Simulation summary

When a Sr(Ca) center in Ca2 Ir1 Sn8 in P4/mmm (site fraction 1/8) is calculated with optB88-vdW, the density of states N(E) averaged over approximately E_F ± 0.4 eV is 0.404 states/eV per atom. We ran DFT-PBEsol on Cu2 F4 O4 Pb1 Sr3 in Amm2 and found that its density of states N(E) averaged over approximately E_F ± 0.4 eV is 0.170 states/eV per atom and its mixing energy relative to Sr2CuO2F2 and Pb2CuO2F2 in the I4/mmm structure is -5.577 meV atom⁻¹. When As1 Ca1 F1 Ru1 in P4/nmm is calculated with PET-MAD-S 1.6 (machine-learned potential), the volume per atom is 16.7 Å³/atom. When Cu1 Rh1 Se4 in P2/m is calculated with DFT (r2SCAN), the a-axis length is 4.964 angstrom, the lattice parameter b is 3.637 angstrom and the c-axis length is 6.872 angstrom. When Pd4 Rh1 Y5(1 1 0) in P4/mmm (7.3 Å thin film) is calculated with DFT-PBEsol, the density of states N(E) averaged over approximately E_F ± 0.2 eV is 0.631 states/eV per atom. When Sb2 Sn1 Sr2(1 0 0) in P4/mbm (4.1 Å thin film) is calculated with DFT (LDA) (remark: doubtful: it includes the strain energy of another functional's geometry), the surface formation energy is 0.68 J/m². We ran PET-OMat-S (machine-learned potential) on La2 Pd4 Sb3 Sc1 in P-4m2 and found that its formation energy per atom is -0.95 eV per atom. We ran DFT-PBEsol on Cr4 V5 Zn1 in P4/mmm and found that its density of states N(E) averaged over approximately E_F ± 0.2 eV is 0.872 states/eV per atom. When Au6 Sc1 Zr2(0 1 0) in C2/m (23.0 Å thin film) is calculated with PET-MAD-S 1.6 (machine-learned potential), the surface formation energy is 1.15 J/m². When Ga1 In1 P2(11-20) in P3m1 (4.0 Å thin film) is calculated with DFT-PBEsol, the surface formation energy is 0.55 J/m². When Cu2 Pd1 Y4 Zn1(11-20) in R-3m (12.2 Å thin film) is calculated with r²SCAN+rVV10, the E_vac − E_F is 3.42 eV. We ran PBEsol+D3(BJ) on a neutral Cd(Mg) center in Cd2 Mg1 O4 Sn1 in Amm2 (periodic cell with 32 atoms) and found that its theoretical HOMO-LUMO gap is 0.583 eV. We ran SevenNet-l3i5 (machine-learned potential) on a neutral V(Si) center (site 2 of 2) in Ge5 Si2 Sn5 in Cm (36-atom host supercell, chemical potentials taken from the elemental phases) (remark: doubtful: a label or description may not fit the structure that was computed) and found that its defect formation enthalpy ΔH_f is 0.47 eV. We ran DFT (LDA) on In4GaAs3Sb2 in R3m (remark: doubtful: it includes the strain energy of another functional's geometry) and found that its formation energy per atom is -0.13 eV per atom. When Cd1 Te5 Zn4 in Cm is calculated with hybrid DFT (HSE06), the theoretical max. energy gap near E_F is 2.014 eV and the theoretical HOMO-LUMO gap is 2.014 eV. We ran DFT-PBEsol on the (010) surface of Sr2Sc2O5 in C2/m (6.2 Å film) and found that its EA is 1.29 eV.